Computed values

- SiH3CH3* dissociation to SiH2CH3* + H* on the (10-12) face of Si-terminated TaSi2 carrying 7.9 CH3 per nm², surface cell area 1.53 nm²: r²SCAN+rVV10//rev-vdW-DF2 (remark: the same calculation in rev-vdW-DF2 missed its lab check on clean surfaces' barriers; the layer has a lower arrangement that the search missed; the surface itself rearranges; counts from the reactant's rearranged layer; the top may be too high, as its layer is in a higher form than the reactant's; only an estimate, as no saddle converged) transition-state level on the energy profile, with the gas-phase reactant as zero 0.05 eV, transition-state energy relative to that on the clean surface, both referenced to the gas phase 0.89 eV
- non-crystalline In–Ga–Zn oxide with [In]:[Ga]:[Zn] = 2:1:2, In atom (bonded to 6 O; 3.74 Å from the defect) at interstitial H (charge -1; as H on metal; nearest metals Zn at 1.7 Å, Zn at 1.7 Å, In at 3.2 Å, In at 3.2 Å and Zn at 3.5 Å): r2SCAN meta-GGA (remark: such values missed their lab check, which had only other elements; a learned potential made the glass; usually not the lowest form at this charge) ¹¹⁵In nuclear quadrupole coupling constant (C_Q) 283 MHz, electric field gradient asymmetry parameter 0.81
- hydroxylated α-cristobalite SiO2(101) (single silanols, 4.9 OH/nm²), band of the rock of CH3 bonded to N (mixed with the antisymmetric N-C stretch of CH3 bonded to N; the 3rd highest in wavenumber of 3 such; 6 modes per cell) at the reacting site after the step B-O-H* + Hf(NMe2)4 → B-O-Hf(NMe2)3* + HNMe2 (earlier: BCl3 binds at O-H and loses Cl as HCl, then H2O replaces the grafted group's Cl with OH, releasing HCl (twice)), cell area 1.6 nm²: r²SCAN+rVV10 (remark: not checked against measurements; the product may have lower forms) integrated IR absorption intensity per cell, polarised along the surface normal 4.6 km/mol
- the gas-phase ligand exchange ReF6 + BCl3 → ReClF5 + BCl2F: ωB97M-V//ωB97X-D3(BJ) (remark: not checked against measurements; strong spin-orbit coupling is left out) doublet-path TS enthalpy at 298 K, elementary step 2 of 2, from separated reactants 49.1 kJ/mol
- AlH2I* → AlHI* + H*, Al/Cu-terminated θ-CuAl2(101): optB88-vdW//rev-vdW-DF2 (remark: this method puts whole depositions too far uphill) reaction energy for separately adsorbed reactants and products -0.10 eV
- C replacing N at the Σ5 [001] tilt boundary with symmetric (210) boundary planes in NaCl-structure TiN, area per solute atom of 0.80 nm²: r2SCAN meta-GGA (remark: not checked against measurements) solute-induced change in the work of separation per solute atom in the Rice-Wang model, lowest-energy site on either fracture surface (negative = embrittling) -0.09 eV, ΔW_sep (solute at its lowest-energy fracture-surface site) -0.02 J/m², ΔE_seg,surf vs substitutional site in bulk TiN, most stable site on either fracture surface, negative if bound -0.16 eV
- N vacancy near the SiO2/polar-GaN interfaces, 3.9 Å into the GaN from interface 1, the Ga face, (0001), of GaN against SiO2, total charge +1, reaction: the N vacancy + H2 → 2 H on its cations: HISS + transition-state theory with a kT/h prefactor (remark: one path at one site in one model; the H2 is bound to the site; the products have a lower arrangement; not checked against measurements) log10 of the ZPE-corrected reverse rate constant in s⁻¹ at 125 °C -15.0, log10 of the ZPE-corrected reverse rate constant in s⁻¹ at 400 °C -3.4
- GaAlAs2 (P-4m2) doped with magnesium to 6.8×10²⁰ cm⁻³ (6.25% of the gallium sites), ordered alloy, neutral dopants in a periodic supercell, undoped r2SCAN lattice parameters, without SOC: TASK on r²SCAN geometries (remark: not checked against measurements) depth of the Fermi level below the VBM (pristine host, same hole density, compensating jellium) 0.192 eV
- MgO [Fm-3m], Sc on Mg's site next to a vacancy of Mg, charge 0, spin 1/2, about Cs symmetry, nucleus: Sc with 6 O at 2.03 to 2.18 Å, part of the defect, 4.59 Å from the atom with the most spin: HSE06 hybrid DFT (remark: not checked against measurements; HSE06, which gave the structure, may spread the hole too far) nuclear quadrupole coupling constant of ⁴⁵Sc 8.74 MHz, asymmetry parameter η 0.49
- single nickel solute atom on a substitutional site 1.4 Å below the (100) surface of molybdenum: RPBE on rescaled rev-vdW-DF2 geometries (remark: the same calculation in rev-vdW-DF2 missed its lab check on pure metals; reference state: run without spin, though it may be magnetic) solute segregation energy (zero at the corresponding site 4.6 Å deep, negative where this site is more stable) -0.29 eV
- transition state in the aqueous oxidation of the Si-Si bond of SiH(SiH3)2-SiH3 (a cluster model of silicon) by H2O2, no further explicit waters, etchant at 1 mol/L, one-step oxidation; at this point: 2 Si-O bonds form, Si-Si breaks and O-O breaks: B3LYP-D4/C-PCM silicon–silicon separation along the bond to the leaving group 2.372 Å, magnitude of the imaginary vibrational frequency 142 1/cm, interatomic distance r(Si-O) for the developing bond 2.737 Å, ∠(incoming group···central atom–leaving group) 50 °
- hydroxylated monoclinic HfO2(-111), with 2.3 terminal OH and 2.3 bridging OH per nm², F atom (bonded to Ta; accepting an H bond from O; one of 3 alike) of intact adsorbed TaF5, coverage 0.76 per nm²: PBEsol ΔSCF on r²SCAN+rVV10 geometries (remark: not checked against measurements; partly dissociated, with a bond stretched by over 18%; a bond of the surface opens) F 1s CLS relative to gas-phase TaF5 (F bonded to Ta, averaged over 5 atoms) -2.98 eV
- non-crystalline In–Ga–Zn oxide with [In]:[Ga]:[Zn] = 3:2:1, O atom (bonded to 3 In and 1 Ga at 1.93 to 2.43 Å), quenched structure 7, no defects: LAK on r²SCAN geometries (remark: such values missed their lab check; a learned potential made the glass) C_Q(¹⁷O) -2.25 MHz
- GaN model cluster Ga(NH2)2(NH3)-NHGa(NH2)2(NH3) at the first transition state of its gallium–nitrogen bond cleavage by H3PO4 in aqueous medium, 3 further explicit waters, etchant at 1 mol/L, a path on which the metal first binds the new group; at this point: Ga-O forms: B3LYP-D4/C-PCM length of the Ga–N bond to the leaving group 1.988 Å, magnitude of the imaginary vibrational frequency 74 1/cm, interatomic distance r(Ga-O) for the developing bond 2.854 Å, ∠(incoming group···central atom–leaving group) 78 °
- V_N–H complex near the Al2O3/GaN(0001) interface, 1.5 Å deep in GaN, interface 1, Ga-face (0001) GaN/Al2O3: TASK (remark: one site in one model; a metastable level in HSE06; the passivant doesn't stay bonded at the defect; includes a wider rearrangement of the stack; its depth differs with its charge; the same calculation in HSE06 missed its lab check) Fermi level position above the GaN VBM where the stable charge state changes between +4 and +3 1.90 eV, Fermi level position above the GaN VBM where the stable charge state changes between +2 and +1 2.81 eV
- reorganized form of the bare monoclinic ZrO2 (001) facet after HCl adsorption to a coverage of 8.4 nm⁻², reaction HCl(g) → HCl(surface, split or whole), 1.07 nm² surface cell: rev-vdW-DF2//r²SCAN+rVV10 (remark: not checked against measurements; a rebuilt layer, which a real surface needn't reach) ΔEr averaged over coverage from 0 to this value -1.27 eV, coverage-averaged reaction energy, 5.6 nm⁻² → this coverage -0.83 eV